Computed values

Compound  Case  Theory  Remark  Energy above the polar orthorhombic phase (Pca2_1) [meV per formula unit]
tetragonal (P42/nmc) ZrO2 with Ge on 6.25% of the cation sites, with the dopants filling adjacent cation planes in turn, normal to the polar phase's b axis  stress-free, Zr30Ge2O64 cell  r2SCAN+rVV10  this method missed its lab check  -44.7
yttrium-substituted tetragonal ZrO₂ (P42/nmc) with a cation doping level of 6.25%, a compensating vacancy concentration of 1.56% of O sites and sequential dopant filling of adjacent cation layers parallel to (010) of the ferroelectric phase  unstrained Zr₃₀Y₂O₆₃ supercell  DFT-LDA  the same calculation in r2SCAN+rVV10 missed its lab check  -16.4
Ge-doped m-ZrO₂ (P21/c), 9.38 cat% Ge  fully relaxed, single Zr₂₉Ge₃O₆₄ SQS  HSE06 on r2SCAN+rVV10 geometries  not checked against measurements; the polar phase is strongly distorted  -50.3
Si-doped antipolar o-Hf₀.₅Zr₀.₅O₂ (Pbca) with Si on 3.12% of cation sites and 1.56% of O sites vacant without charge compensation  fully relaxed, single Zr₁₆Hf₁₅SiO₆₃ SQS  r2SCAN+rVV10  not checked against measurements  4.2
Mo:Hf₀.₅Zr₀.₅O₂, monoclinic P21/c, with Mo on 12.5% and compensating vacancies on 6.25% of the cation sites  fully relaxed, single Zr₁₄Hf₁₂Mo₄O₆₄ SQS  GGA-PBEsol  not checked against measurements  -78.7
tetragonal P42/nmc phase of ZrO₂ with 12.5% Ce on cation sites, the dopants filling neighbouring cation planes one after another, planes normal to the polar phase's b axis  unstrained Zr₂₈Ce₄O₆₄ supercell  r2SCAN+rVV10  this method missed its lab check  5.7
monoclinic (P21/c) HfO2 with Y on 6.25% of the cation sites and compensating vacancies on 1.56% of the O sites, with the dopants filling adjacent cation planes in turn, normal to the polar phase's b axis  stress-free, Hf30Y2O63 cell  GGA-PBEsol  not checked against measurements  -52.8
t-phase ZrO₂ (P42/nmc) with 6.25% Lu (cation-site basis) and 1.56% compensating O vacancies (O-site basis)  fully relaxed, single Zr₃₀Lu₂O₆₃ SQS  GGA-PBEsol  the same calculation in r2SCAN+rVV10 missed its lab check  2.6
antipolar orthorhombic (Pbca) HfO2 with Zr on 75% of the cation sites, with the dopants filling adjacent cation planes in turn, normal to the polar phase's c axis  unstrained Zr₂₄Hf₈O₆₄ supercell  r2SCAN+rVV10  not checked against measurements  -15.3
centrosymmetric orthorhombic (Pbcn) ZrO₂ with In dopants on 12.5% and Ta dopants on 12.5% of the metal sites  fully relaxed, single Zr₂₄In₄Ta₄O₆₄ SQS  HSE06 on r2SCAN+rVV10 geometries  not checked against measurements  -12.0
Cd:HfO₂ in the non-polar Pbcn phase, with Cd on 6.25% of cation sites and compensating V_O on 3.12% of O sites  fully relaxed, single Hf₃₀Cd₂O₆₂ SQS  r²SCAN  not checked against measurements  72.7
tetragonal (P42/nmc) ZrO2 with Y on 12.5% of the cation sites and compensating vacancies on 3.12% of the O sites, with the dopants clustered on neighbouring sites  unstrained Zr₂₈Y₄O₆₂ supercell  r²SCAN  the same calculation in r2SCAN+rVV10 missed its lab check; the polar phase is strongly distorted  -24.4
non-polar orthorhombic (Pbcn) HfO2 with Ce on 12.5% of the cation sites, with the dopants filling adjacent cation planes in turn, normal to the polar phase's a axis  unstrained Hf₂₈Ce₄O₆₄ supercell  GGA-PBEsol  not checked against measurements  69.4
tetragonal Hf₀.₅Zr₀.₅O₂ in P42/nmc with Gd at 12.5% and Si at 6.25% of the cation sites and O vacancies at 3.12% of the O sites for charge neutrality  fully relaxed, single Hf₁₃Zr₁₃Gd₄Si₂O₆₂ SQS  HSE06 on r2SCAN+rVV10 geometries  the same calculation in r2SCAN+rVV10 missed its lab check; a more distorted form of the stress-free polar phase is lower; the tetragonal cell is distorted, and is tetragonal only on average  -54.5
Hf₀.₅Zr₀.₅O₂ in the tetragonal P42/nmc phase with 6.25% gallium and 6.25% tantalum substitution on the cation sublattice  fully relaxed, single Hf₁₄Zr₁₄Ga₂Ta₂O₆₄ SQS  DFT-LDA  the same calculation in r2SCAN+rVV10 missed its lab check  15.4
antipolar Pbca polymorph of HfO₂ containing 3.12% niobium in its cation sublattice and 1.56% nitrogen in its anion sublattice  fully relaxed, single Hf₃₁NbO₆₃N SQS  r²SCAN  not checked against measurements  -14.7